Computed values

r²SCAN on HSE06 geometries run on cubic yttrium sesquioxide, N(O)–Vac(Y), charge -3, spin 1/2, on the Y site with 6 O at a mean 2.28 Å, about C1 symmetry, nucleus: O with 4 Y at 2.27 to 2.29 Å, 3.15 Å from the atom with the most spin (remark: in a test radical the isotropic part was over 25% off the all-electron value) finished: isotropic ¹⁷O hyperfine coupling a = -2.45 MHz, axial ¹⁷O hyperfine coupling b (A∥ = a + 2b) = -1.53 MHz
HSE06 on r²SCAN geometries run on amorphous InZnO_x (In/Zn = 5/1), O atom (bonded to 3 In and 1 Zn; 2.70 Å from the defect) at an O vacancy holding two H (charge +2; as one H on metal and a hydroxyl; the missing O was bonded to 3 In; nearest metals In at 2.0 Å, In at 2.3 Å, In at 2.7 Å, Zn at 2.8 Å and In at 3.5 Å) (remark: such values missed their lab check; a learned potential made the glass) finished: quadrupole coupling C_Q of ¹⁷O = -1.09 MHz